Computed values

HISS run on SrCaP [P2/m] (remark: doubtful: it includes the strain energy of another functional's geometry) finished: mixing energy relative to Sr2P and Ca2P in the R-3m structure = 1.704 meV per atom